Calculated properties

Formula	Symmetry	Theory	Shear modulus G [GPa]	Young's modulus [GPa]
Cr2SiO6	P42/mnm	DFT-PBE	135	343